{"formula": "YTc2", "sg": "Pnnm", "xc": "r2SCAN meta-GGA", "theoretical band gap [eV]": 0.0}
{"formula": "BaAu2O2", "sg": "I4/mmm, no. 139", "xc": "r2SCAN meta-GGA", "theoretical band gap [eV]": 2.1}
{"formula": "PdS2Cl6", "sg": "P-1", "xc": "HSE06 hybrid DFT", "theoretical band gap [eV]": 2.9}
{"formula": "AlHF2", "sg": "Cc, no. 9", "xc": "r2SCAN meta-GGA", "theoretical band gap [eV]": 6.1}
{"formula": "Cu4HfSe4", "sg": "R3m, no. 160", "xc": "r²SCANh", "theoretical band gap [eV]": 0.7}
{"formula": "SrOs2B2", "sg": "Fddd, no. 70", "xc": "r2SCAN meta-GGA", "theoretical band gap [eV]": 0.0}
{"formula": "Rb2SrBeI4Br2", "sg": "Cmc21", "xc": "HSE06 hybrid DFT", "theoretical band gap [eV]": 5.0}
{"formula": "Ti2NbWO8", "sg": "P2/m, no. 10", "xc": "r²SCAN+U", "theoretical band gap [eV]": 0.3}
{"formula": "Mg5In2Ga", "sg": "I4/mcm, no. 140", "xc": "r2SCAN meta-GGA", "theoretical band gap [eV]": 0.0}
{"formula": "La3Ni2C2", "sg": "I-4m2, no. 119", "xc": "r2SCAN meta-GGA", "theoretical band gap [eV]": 0.0}
{"formula": "TiGeO4", "sg": "Cmmm, no. 65", "xc": "G0W0 with spin-orbit coupling", "theoretical band gap [eV]": 3.2}
{"formula": "Mg2HgZnSb4", "sg": "Pc, no. 7", "xc": "HSE06 hybrid DFT", "theoretical band gap [eV]": 0.7}